| Formula | Space group | Case | Functional | Remark | Result |
|---|---|---|---|---|---|
| ordered ZnCl<sub>1.5</sub>Br<sub>0.5</sub> | Pmm2 | point defect Se<sub>Cl</sub> (site 3 of 3), 1 in 12 | PBEsol+SOC | - | total spin magnetic moment of the cell 0.996 μB; largest on-site spin moment 0.499 μB; largest orbital moment magnitude on any atom 0.039 μB |
| lithium tantalum oxide Li<sub>7</sub>TaO<sub>6</sub> | R3 | point defect Co<sub>Li</sub> (site 1 of 3), 1 in 14 | GGA-PBEsol | - | total spin magnetic moment of the cell 2 μB; largest on-site spin moment 1.915 μB |
| orthorhombic antiperovskite Sr<sub>3</sub>SiO | - | point defect As<sub>Si</sub>, 1 in 8 | GGA-PBEsol | doubtful | total spin magnetic moment of the cell 0.254 μB; largest on-site spin moment 0.005 μB |
| TiSn<sub>3</sub>S<sub>6</sub>Se<sub>2</sub> | P3m1 | point defect In<sub>Sn</sub> (site 3 of 3), 1 in 12 | r2SCAN+D3(BJ) | doubtful: the moment doesn't fit the electron count, so bands are partly filled on this k-mesh | total spin magnetic moment of the cell 0.778 μB; largest on-site spin moment 0.183 μB |
| NiAs-type BaO | P63/mmc | W substituting for Ba, 1 in 18 | TASK | doubtful: the moment doesn't fit the electron count, so bands are partly filled on this k-mesh | total spin magnetic moment of the cell 3.249 μB; largest on-site spin moment 1.871 μB |
| AlCoAg2F7 | Imma, #74 | Cl at the F position (next to 2 Co), site fraction 1/28 | r2SCAN meta-GGA | - | total spin magnetic moment of the cell 12 μB; largest on-site spin moment 2.704 μB |
| alpha-AgAlO<sub>2</sub> | - | point defect Hg<sub>Al</sub>, 1 in 7 | r2SCAN meta-GGA | - | total spin magnetic moment of the cell 1 μB; largest on-site spin moment 0.150 μB |
| radium iron tantalum oxide Ra<sub>2</sub>FeTaO<sub>6</sub> | Fm-3m | point defect Cl<sub>O</sub>, 1 in 24 | GAM | not the ground state | total spin magnetic moment of the cell 19 μB; largest on-site spin moment 3.906 μB |
| BeTe | F-43m | Ge substituting for Te, 1 in 27 | r2SCAN meta-GGA | - | total spin magnetic moment of the cell 2 μB; largest on-site spin moment 0.403 μB |
| In6N4PAs | P3m1 | neutral P-on-In antisite (site 2 of 6), 36-atom cell | HSE06 hybrid DFT | doubtful | total spin magnetic moment of the cell 0.000 μB |
| lithium titanium oxide Li<sub>4</sub>Ti<sub>5</sub>O<sub>12</sub> | C2/c | point defect Ga<sub>Ti</sub> (site 1 of 3), 1 in 10 | PBEsol+SOC | - | total spin magnetic moment of the cell 1.004 μB; largest on-site spin moment 0.571 μB; largest orbital moment magnitude on any atom 0.009 μB |
| magnesium vanadium hafnium oxide MgV<sub>2</sub>HfO<sub>6</sub> | R3 | point defect Va<sub>V</sub> (q = 0) (site 1 of 2), 40-atom cell | r2SCAN meta-GGA | - | total spin magnetic moment of the cell 11 μB; largest on-site spin moment 1.599 μB |
| β1-Cu3Al | Fm-3m | Cr substituting for Cu (next to 4 Al and 4 Cu), 1 in 24 | AM05 | doubtful | total spin magnetic moment of the cell 2.908 μB |
| InPS<sub>2</sub>Se<sub>2</sub> | P1 | point defect Bi<sub>S</sub> (site 1 of 2), 1 in 12 | DFT-LDA | - | total spin magnetic moment of the cell 1 μB; largest on-site spin moment 0.750 μB |
| orthorhombic CaGe<sub>2</sub>O<sub>5</sub> | - | point defect K<sub>Ca</sub>, 1 in 4 | N12 | - | total spin magnetic moment of the cell 1 μB; largest on-site spin moment 0.439 μB |
| Cs<sub>3</sub>Li<sub>3</sub>Fe<sub>3</sub>AsS<sub>5</sub> | P-1 | close pair | GGA-PBEsol | - | total spin magnetic moment of the cell 20 μB; largest on-site spin moment 3.140 μB; energy change ΔE on forming the pair from isolated defects -0.341 eV |
| Rb5CoTeO2 | P4/mmm | Ba substituting for Rb (10-fold site), 1 in 20 | r2SCAN+rVV10 | doubtful: the moment doesn't fit the electron count, so bands are partly filled on this k-mesh | total spin magnetic moment of the cell 8.5 μB; largest on-site spin moment 1.783 μB |
| BeAs2 | P21/c | neutral As interstitial, 48-atom cell | r2SCAN meta-GGA | - | total spin magnetic moment of the cell 1 μB; largest on-site spin moment 0.270 μB |
| γ-CuMoO<sub>4</sub> | - | point defect Ag<sub>Cu</sub> (site 2 of 3), 1 in 6 | r2SCAN+rVV10 | - | total spin magnetic moment of the cell 4 μB; largest on-site spin moment 0.688 μB |
| sodium calcium zinc oxide Na<sub>2</sub>CaZn<sub>2</sub>O<sub>4</sub> | C2/m | point defect Au<sub>Zn</sub>, 1 in 6 | PBEsol+D3(BJ) | - | total spin magnetic moment of the cell 1 μB; largest on-site spin moment 0.250 μB |
| cesium sodium iron bromide Cs<sub>2</sub>NaFeBr<sub>6</sub> | I4/mmm | point defect Rb<sub>Cs</sub>, 1 in 6 | GGA-PBEsol | not the ground state | total spin magnetic moment of the cell 15 μB; largest on-site spin moment 3.839 μB |
| IrRhCoAl<sub>3</sub> intermetallic | Pmm2 | point defect Va<sub>Ir</sub> (q = 0) (next to 8 Al, 2 Co and 4 Ir), 48-atom cell | N12 | doubtful | total spin magnetic moment of the cell 0.002 μB |
| manganese chromium gallium sulfide Mn<sub>2</sub>Cr<sub>3</sub>GaS<sub>8</sub> | R-3m | point defect Cu<sub>Mn</sub>, 1 in 4 | r2SCAN+rVV10 | doubtful: the moment doesn't fit the electron count, so bands are partly filled on this k-mesh | total spin magnetic moment of the cell 3.22 μB; largest on-site spin moment 4.176 μB |
| Sr<sub>3</sub>GeO<sub>5</sub> | P-43m | point defect Va<sub>Ge</sub> (q = 0), 36-atom cell | PBEsol+SOC | - | total spin magnetic moment of the cell 4 μB; largest on-site spin moment 0.533 μB; largest orbital moment magnitude on any atom 0.002 μB |
| monoclinic LaNbO<sub>4</sub> | - | point defect Ru<sub>Nb</sub>, 1 in 4 | PBEsol+SOC | - | total spin magnetic moment of the cell 1.03 μB; largest on-site spin moment 0.627 μB; largest orbital moment magnitude on any atom 0.029 μB |
| beta-BeO | - | point defect Fe<sub>Be</sub>, 1 in 16 | GGA-PBEsol | - | total spin magnetic moment of the cell 4 μB; largest on-site spin moment 3.409 μB; median optical excitation energy 12.62 eV |
| 2H-WTe<sub>2</sub> | - | point defect As<sub>W</sub>, 1 in 8 | DFT-LDA | doubtful | total spin magnetic moment of the cell 0.192 μB; largest on-site spin moment 0.035 μB |
| sodium bismuth zirconium oxide NaBiZr<sub>2</sub>O<sub>6</sub> | R3 | point defect Sn<sub>Bi</sub>, 1 in 4 | r2SCAN meta-GGA | doubtful: the cell isn't fully relaxed | total spin magnetic moment of the cell 1 μB; largest on-site spin moment 0.220 μB |
| calcium nickel platinum oxide CaNiPt<sub>3</sub>O<sub>8</sub> | R-3m | point defect Ca<sub>Pt</sub> (q = 0), 26-atom cell | r2SCAN meta-GGA | - | total spin magnetic moment of the cell 4 μB; largest on-site spin moment 1.700 μB |
| manganese chloride MnCl<sub>4</sub> | P2/c | point defect Cl<sub>i</sub> (q = 0), 30-atom cell | rVV10 | - | total spin magnetic moment of the cell 19 μB; largest on-site spin moment 3.431 μB |
| CaMoSiO5 | C2/c | Bi substituting for Si, 1 in 4 | GGA-PBEsol | - | total spin magnetic moment of the cell 7 μB; largest on-site spin moment 0.996 μB |
| sodium titanium fluoride Na<sub>2</sub>TiF<sub>6</sub> | P-31m | point defect Ti<sub>Na</sub> (q = 0), 27-atom cell | r2SCAN+D3(BJ) | - | total spin magnetic moment of the cell 3 μB |